With r²SCAN+rVV10, we obtain for a bilayer of α-In2Se3-type Al2Se3 (fourfold side down) midway between AbBcA BaAcB and AbBcA CbBaC stacking (sites lettered from the bottom, anions in capitals) (remark: not checked against measurements; rough, as the gap is nearly or fully closed) an energy relative to AbBcA BaAcB stacking of 14.47 meV per unit cell, an interlayer spacing between the facing atomic planes of 3.472 Å and an electrostatic potential step (vacuum above minus below) of -3817.7 mV.